hybrid DFT (HSE06) run on Na2SnGeCl6 in R3 (remark: doubtful: it includes the strain energy of another functional's geometry) finished: enthalpy of mixing ΔH_mix from the R3c end members NaGeCl3 and NaSnCl3 = 2.107 meV/atom